At the DFT-LDA level, wurtzite GaN with In on 50% of the cation sites (stress-free, one quasi-random Ga24In24N48 cell) (remark: not checked against measurements) shows a longitudinal sound speed along c at open circuit of 6.79 km/s.
According to DFT-LDA, wurtzite AlN doped with 50% Y on the cation sites (fully relaxed, single Al24Y24N48 SQS) has a longitudinal sound speed along c at open circuit of 7.06 km/s.
According to r2SCAN+rVV10, wurtzite AlN with 8.33% Ca and 8.33% Hf on the cation sublattice ((0001) film, εxx = εyy = -3%, single SQS cell (Al40Ca4Hf4N48)) (remark: not checked against measurements) has a longitudinal sound speed along c at open circuit of 9.45 km/s.
At the r2SCAN+rVV10 level, wurtzite GaN with Ca on 4.17% of the cation sites and Ti on 4.17% of the cation sites (stress-free, one quasi-random Ga44Ca2Ti2N48 cell) (remark: not checked against measurements) shows a longitudinal sound speed along c at open circuit of 7.86 km/s.
At the DFT-LDA level, wurtzite AlN doped with 8.33% Gd on the cation sites ((0001) film, εxx = εyy = -2%, single SQS cell (Al44Gd4N48)) (remark: not checked against measurements) shows a longitudinal sound speed along c at open circuit of 9.73 km/s.
At the GGA-PBEsol level, wurtzite Ga0.75Sc0.25N doped with 2.08% Lu on the cation sites (fully relaxed, single Ga35Sc12LuN48 SQS) (remark: not checked against measurements) shows a longitudinal sound speed along c at open circuit of 6.98 km/s.
At the DFT-LDA level, wurtzite AlN with Y on 8.33% of the cation sites (stress-free, one quasi-random Al44Y4N48 cell) shows a longitudinal sound speed along c at open circuit of 9.91 km/s.
According to r²SCAN, wurtzite AlN doped with 50% Sc on the cation sites ((0001) film, εxx = εyy = -1%, single SQS cell (Al24Sc24N48)) (remark: not checked against measurements) has a longitudinal sound speed along c at open circuit of 7.97 km/s.
At the GGA-PBEsol level, wurtzite GaN doped with 8.33% Y on the cation sites ((0001) film, εxx = εyy = +1%, single SQS cell (Ga44Y4N48)) (remark: not checked against measurements) shows a longitudinal sound speed along c at open circuit of 7.27 km/s.
At the r2SCAN+rVV10 level, wurtzite GaN with Mg on 25% of the cation sites and W on 8.33% of the cation sites (stress-free, one quasi-random Ga32Mg12W4N48 cell) (remark: not checked against measurements) shows a longitudinal sound speed along c at open circuit of 7.07 km/s.
At the DFT-LDA level, wurtzite AlN doped with 16.7% Ga on the cation sites (fully relaxed, single Al40Ga8N48 SQS) shows a longitudinal sound speed along c at open circuit of 10.29 km/s.
At the r2SCAN+rVV10 level, wurtzite AlN with Mg on 25% of the cation sites and Ta on 12.5% of the cation sites ((0001) film at 0% biaxial strain, one quasi-random Al30Mg12Ta6N48 cell) (remark: not checked against measurements) shows a longitudinal sound speed along c at open circuit of 7.94 km/s.
At the r²SCAN level, wurtzite GaN doped with 33.3% Gd on the cation sites (fully relaxed, single Ga32Gd16N48 SQS) (remark: not checked against measurements) shows a longitudinal sound speed along c at open circuit of 5.88 km/s.
According to HSE, wurtzite AlN doped with 25% In on the cation sites (fully relaxed, single Al36In12N48 SQS) has a longitudinal sound speed along c at open circuit of 8.98 km/s.
According to DFT-LDA, wurtzite Al0.75Sc0.25N with B on 8.33% of the cation sites ((0001) film at 0% biaxial strain, one quasi-random Al32Sc12B4N48 cell) (remark: not checked against measurements) has a longitudinal sound speed along c at open circuit of 9.07 km/s.
At the HSE level, wurtzite AlN with Yb on 4.17% of the cation sites (stress-free, one quasi-random Al46Yb2N48 cell) shows a longitudinal sound speed along c at open circuit of 10.20 km/s.
According to r2SCAN+rVV10, wurtzite GaN doped with 50% Sc on the cation sites ((0001) film, εxx = εyy = 0%, single SQS cell (Ga24Sc24N48)) (remark: not checked against measurements) has a longitudinal sound speed along c at open circuit of 6.60 km/s.
According to r²SCAN, wurtzite Ga0.75Sc0.25N doped with 4.17% Gd on the cation sites (fully relaxed, single Ga34Sc12Gd2N48 SQS) (remark: not checked against measurements) has a longitudinal sound speed along c at open circuit of 7.02 km/s.
At the HSE level, wurtzite GaN with Mg on 16.7% of the cation sites and Hf on 16.7% of the cation sites (stress-free, one quasi-random Ga32Mg8Hf8N48 cell) (remark: not checked against measurements) shows a longitudinal sound speed along c at open circuit of 6.55 km/s.
According to HSE, wurtzite AlN with 16.7% Be and 16.7% Si on the cation sublattice (fully relaxed, single Al32Be8Si8N48 SQS) has a longitudinal sound speed along c at open circuit of 11.15 km/s.
According to DFT-LDA, wurtzite ZnO with uncompensated vacancies on 6.25% of the O sites (stress-free, Zn48O45 cell) (remark: not checked against measurements) has a longitudinal sound speed along c at open circuit of 6.18 km/s.
At the GGA-PBEsol level, wurtzite GaN with Sr on 8.33% of the cation sites and Ti on 8.33% of the cation sites (stress-free, one quasi-random Ga40Sr4Ti4N48 cell) (remark: not checked against measurements) shows a longitudinal sound speed along c at open circuit of 7.18 km/s.
According to r2SCAN+rVV10, wurtzite ZnO doped with 8.33% Be on the cation sites ((0001) film, εxx = εyy = 0%, single SQS cell (Zn44Be4O48)) (remark: not checked against measurements) has a longitudinal sound speed along c at open circuit of 6.69 km/s.
According to DFT-LDA, wurtzite GaN with 12.5% Be and 12.5% Hf on the cation sublattice (fully relaxed, single Ga36Be6Hf6N48 SQS) (remark: not checked against measurements) has a longitudinal sound speed along c at open circuit of 6.91 km/s.